orthorhombic tridymite (SiO2) (C2221), +2% biaxial strain in the (001) plane by DFT-PBE → lowest optical phonon at the zone centre (negative if imaginary) 41.08 cm⁻¹
hcp Co (P63/mmc) by DFT-r2SCAN → lowest optical phonon at the zone centre (negative if imaginary) -265.0 cm⁻¹